Simulation summary

| Compound | Symmetry | System | Theory | Remark | Result |
|---|---|---|---|---|---|
| Y2PTe | R-3m, no. 166 | - | GAM | - | density of states within about 0.2 eV of the Fermi level 0.382 states/eV per atom; mean Fermi velocity 5.689 10⁵ m/s |
| PtPdRh2O4 | P2/m, no. 10 | - | WC | - | density of states within about 0.4 eV of the Fermi level 0.252 states/eV per atom |
| CuO | P42/mmc, no. 131 | neutral copper monovacancy, (001)-oriented, in-plane biaxial strain of +1.5%, supercell size 32 atoms | DFT-PBEsol | - | mean outward shift of the defect site's first shell of neighbours 0.215 Å; largest shift of a host atom 0.224 Å |
| WSr2O5 | C2, no. 5 | - | DFT-r2SCAN | - | mean electron effective mass 2.95 m_e |
| Fe3Ni4 | Immm | - | PBEsol+DMFT | - | largest lasting moment of a d shell in the paramagnet 2.298 μB; largest instantaneous moment of a d shell 2.618 μB |
| TiTa5Al2C4 | P-3m1 | neutral Ta-on-Al antisite, 48-atom cell | BEEF-vdW | - | density of states within about 0.4 eV of the Fermi level 0.296 states/eV per atom |
| CaLaZnIn | F-43m | (110) surface, 8.0 Å film | vdW-DF3-opt1 | doubtful: it includes the strain energy of another functional's geometry | surface energy 0.87 J/m2 |
| Ti4Ta3NbC8 | P-1 | neutral Ti-on-Ta antisite (site 1 of 2), 32-atom cell, from the pure elements | DFT-r2SCAN | - | formation energy -0.60 eV |